First-principles data

| Crystal | Symmetry | Method | Remark | net spin moment [μ_B/atom] |
|---|---|---|---|---|
| Mg3AgAl3Si2 | P-62m | r²SCAN | - | 0.0 |
| Li3Al | Fm-3m, No. 225 | r²SCAN | - | 0.0 |
| NaHf3P4 | R-3m, No. 166 | r²SCAN | - | 0.0 |
| Ba3Pt2Bi2I | R-3m, No. 166 | r2SCAN+rVV10 | - | 0.0 |
| Y2CuAl3 | P3m1, No. 156 | LDA | - | 0.0 |
| TaMoTe | P4/nmm, No. 129 | vdW-DF3-opt2 | - | 0.0 |
| chalcopyrite-type AgFeS2 | - | r2SCAN+rVV10 | - | 0.0 |
| Li15Cu8Sn6 | P-3, No. 147 | r²SCAN | - | 0.0 |
| o-P2O5 | - | r²SCAN | - | 0.0 |
| PbSbO2Cl | Cmcm, No. 63 | HSE06 | - | 0.0 |
| SrCu | Cmcm, No. 63 | r²SCAN | - | 0.0 |
| YPd2As2 | I4/mmm, No. 139 | PBE | - | 0.0 |
| LiMgIn4 | P4/mmm, No. 123 | PBE | - | 0.0 |
| Li2Dy3O(BO3)3 | P1, No. 1 | r²SCAN | 4f moments left out | 0.0 |
| Pt2Cd2TlIn | P-4m2, No. 115 | PBE | - | 0.0 |
| Hg2WO4 | P2/c, No. 13 | r²SCAN | - | 0.0 |
| KIrCdH6 | F-43m, No. 216 | r²SCAN | - | 0.0 |
| IrO2 | I4/m, No. 87 | r²SCAN | - | 0.0 |
| Ba2HfTe2Se2 | Pbam | r2SCAN+rVV10 | - | 0.0 |
| KScTe2 | R-3m, No. 166 | PBEsol | - | 0.0 |
| CsMgSb | P4/nmm | r2SCAN+rVV10 | - | 0.0 |
| Sr3WN4 | P-42_1c, No. 114 | r²SCAN | - | 0.0 |
| Os4GeSi3 | R3, No. 146 | r²SCAN | - | 0.0 |
| K2Li2ZrTe4 | C2/m, No. 12 | r²SCAN | - | 0.0 |
| Zn2NBr | Ima2, No. 46 | r²SCAN | - | 0.0 |
| MgNiAs | P4/nmm, No. 129 | r²SCAN | - | 0.0 |
| RbInSi2S6 | I4/mcm, No. 140 | r²SCAN | - | 0.0 |
| Cs2Y2W3O13 | C2/c, No. 15 | r²SCAN | - | 0.0 |
| Cs2BaO2 | P-3m1, No. 164 | r2SCAN+rVV10 | - | 0.0 |
| ScPO4 | I41/a | r²SCAN | - | 0.0 |
| MgRh6BeP3 | P-6m2, No. 187 | r²SCAN | - | 0.0 |
| Cu2MgSiTe4 | I-42m, No. 121 | r2SCAN+rVV10 | - | 0.0 |